First-principles data

According to r2SCAN molecular dynamics, the recoil ejection of AlF from the surface of initially adsorbate-free Al(100) slab with F added at an areal density of 0.8 nm⁻² (outward normal recoil on the AlF moiety as a whole, bridging ligands shared with neighbours included, surface coordination 8 Al-Al/1 F-Al, Al 1.16 Å down from the highest atom, 1.27 nm² surface cell, 0 K, 3.124 eV, one trajectory) has a local moment μ(AlF) (within atomic spheres, t = 161.05 fs) of 0.00 Bohr magnetons.